| formula | space group | case | theory | remark | result |
|---|---|---|---|---|---|
| Pb5CdS6 | C2/m | (010) surface, 12.3 Å film | DFT (PBEsol) | - | electron affinity 3.49 eV |
| MgHf2Zr | P4mm | Ca substituting for Mg, 1 in 9 | DFT (r2SCAN) | doubtful: the k-mesh, or the interpolation on it, may be too coarse | cell parameter a 3.116 Å; lattice parameter c 9.508 Å; doped-site bond distance d_avg, averaged over the 12 nearest neighbours 3.334 Å |
| Ce-Ru-Sn compound CeRuSn | C2/m, No. 12 | (0 0 1) facet, 4.8 Å film | r2SCAN+SOC | doubtful: the average over energy may be far from the value at the Fermi level itself, and can even change the other way | mean density of states in a window of roughly ±0.2 eV centred on EF 0.949 states/eV per atom |
| tau4-Al3FeSi2 | Pbcn, No. 60 | germanium substituting for aluminum (10-fold site), 1 in 12 | rMS-RPBEl | - | substitutional energy 0.53 eV |
| Ca-Mg compound CaMg3 | P63/mmc, No. 194 | (10-11) facet, 3.9 Å film | MS-PBEl | - | work function φ 3.05 eV |
| NaSnGaF6 | P312 | - | hybrid DFT (HSE06) | - | cell parameter a 5.513 Å; lattice parameter c 5.018 Å |
| calcium bismuth sulfide Ca2BiS | R-3m, No. 166 | (11-20) facet, 4.0 Å film | DFT (LDA) | doubtful: it includes the strain energy of another functional's geometry | surface energy γ 0.72 J/m² |
| scandium sulfide Sc3S2 | R-3m, No. 166 | (11-20) facet, 5.3 Å film | MACE-MPA-0 (machine-learned potential) | - | surface energy γ 0.95 J/m² |
| V-Fe compound V3Fe2 | P4/mmm, No. 123 | (1 1 0) facet, 8.1 Å film | DFT (PBEsol) | - | work function φ 4.63 eV |
| L12 Rh3Ti | - | molybdenum substituting for rhodium, 1 in 24 | hybrid DFT (HSE06) | - | substitutional energy 1.16 eV |
| Si2CGe | Cmm2 | - | SCAN | - | mean density of states in a window of roughly ±0.4 eV centred on EF 0.044 states/eV per atom |
| V-Rh compound VRh5 | Cmmm, No. 65 | (0 1 0) facet, 16.9 Å film | DFT (PBEsol) | - | surface energy γ 2.54 J/m² |
| In2Al3Sb5 | Imm2 | (100) surface, 8.9 Å film | sX-LDA | - | ionisation energy 5.24 eV |
| Ni-Au-Cu-Sn compound Ni2Au3CuSn6 | P-31m, No. 162 | - | vdW-DF-cx | - | mean density of states in a window of roughly ±0.4 eV centred on EF 0.404 states/eV per atom |
| V-Ni-Ga compound VNiGa | P63/mmc, No. 194 | - | HSEsol+SOC | - | calculated Eg 0.00 eV |
| Ta-Cr compound TaCr2 | Fd-3m, No. 227 | manganese substituting for tantalum, 1 in 8 | DFT (PBEsol) | - | mean density of states in a window of roughly ±0.4 eV centred on EF 0.957 states/eV per atom; spin polarization ratio near the Fermi energy 5.91 %; total spin moment ms of the cell 4.037 μB; highest spin magnetic moment among all atomic sites 2.927 μB |